Compound & Space group & Theory & Remark & Bulk-to-shear modulus ratio & Longitudinal elastic wave velocity (vl) [km/s] & Transverse elastic wave velocity vt [km/s] & Average sound velocity [km/s] & Debye temperature θD [K] & κ_min [W/(m K)] \\
\hline
Li4FeRuO6 & C2 & r2SCAN+U & - & 1.56 & 6.78 & 3.98 & 4.41 & 634 & 1.9 \\
Mg7SiN6 & Ibam & r2SCAN & - & 1.44 & 9.19 & 5.52 & 6.10 & 809 & 2.2 \\
Mg5Se4S & Immm & r2SCAN & - & 1.42 & 5.83 & 3.51 & 3.88 & 427 & 0.97 \\
Pd4CuZn5 & P4/mmm & r2SCAN & metallic, and in good metals electrons carry most of the heat & 3.03 & 4.74 & 2.27 & 2.55 & 318 & 0.90 \\
Zn2Sn3O8 & P63mc & r2SCAN & - & 2.63 & 5.73 & 2.88 & 3.23 & 418 & 1.2 \\
Cu3Mo4O12 & R-3 & r2SCAN+U & - & 2.24 & 7.63 & 4.04 & 4.51 & 604 & 1.8 \\
V2Te2O9 & P21/c & r2SCAN & - & 1.19 & 3.90 & 2.46 & 2.70 & 338 & 0.87 \\
Zr2Co3Ga & P63/mmc & r2SCAN & metallic, and in good metals electrons carry most of the heat & 1.99 & 5.46 & 2.99 & 3.34 & 406 & 1.1 \\
ordered Ba0.5Ca0.5As & P-62m & r2SCAN+rVV10 & - & 1.95 & 4.11 & 2.27 & 2.52 & 239 & 0.49 \\
TaNbGe & Pnma & r2SCAN & metallic, and in good metals electrons carry most of the heat & 1.88 & 5.48 & 3.06 & 3.41 & 394 & 0.98 \\
SrMnRuP2 & I-4m2 & r2SCAN & metallic, and in good metals electrons carry most of the heat & 1.91 & 4.96 & 2.75 & 3.07 & 347 & 0.84 \\
Bi2SbTe3 & P-3m1 & r2SCAN+rVV10 & metallic, and in good metals electrons carry most of the heat & 1.66 & 2.82 & 1.63 & 1.81 & 166 & 0.32 \\